compound & case & functional & remark & surface-normal component of the infrared intensity per cell [km/mol] \\
\hline
β-Si$_{3}$N$_{4}$(0001) surface terminated with 6.0 NH$_{2}$ and 6.0 NH per nm² & band of the N-H stretch of weakly hydrogen-bonded NH bonded to two Si (one mode per cell) at the reacting site after the step N-HfCl3* + N2H4 → N-HfCl2(NHNH2)* + HCl (earlier: HfCl4 binds at N-H and loses Cl as HCl), computational cell 1.5 nm² in area & rev-vdW-DF2 & not checked against measurements; the product may have lower forms & 16 \\
α-cristobalite SiO$_{2}$(101) with a single-silanol density of 4.9 nm⁻² & band of the bend of OH bonded to Si (mixed with the Si-O stretch of OH bonded to Si; motion of the slab's own bonds; 2 modes per cell) at the reacting site before the step O-H* + Mo(NMe2)4 → O-Mo(NMe2)3* + HNMe2, computational cell 1.6 nm² in area & rev-vdW-DF2 & not checked against measurements & 15 \\